Compound & Space group & Theory & Elastic Debye temperature [K] \\
\hline
tetragonal Cd1 Cs2 H4 & I4/mmm & PBEsol & 184.0 \\